A rhodium substitutional on zinc (Rh_{Zn}) in ZnO (charge +2, spin 1/2, about Cs symmetry, nucleus: Zn with 4 O at 1.92 to 2.09 Å, 3.0 Å from the atom with the most spin, mean of 2 alike) was studied in r²SCAN on HSE06 geometries (remark: the isotropic part lacks core polarization), where its isotropic part of the zinc-67 hyperfine coupling equals -2.60 MHz and its b(⁶⁷Zn) (hyperfine convention A∥ = a + 2b) equals 0.16 MHz.
Within PBEsol on HSE06 geometries, W on In's site next to Zn on Ga's site in InGaZnO4 in P2/m (Ga and Zn ordered in rows, charge 0, spin 1, on the In site with 6 O at a mean 2.19 Å, about Cs symmetry, nucleus: Zn with 4 O at 1.97 to 2.07 Å, part of the defect, 3.62 Å from the atom with the most spin) (remark: sensitive to the k-mesh; the isotropic part lacks core polarization) is found to have an isotropic part of the zinc-67 hyperfine coupling of 0.56 MHz and a b(⁶⁷Zn) (hyperfine convention A∥ = a + 2b) of 0.12 MHz.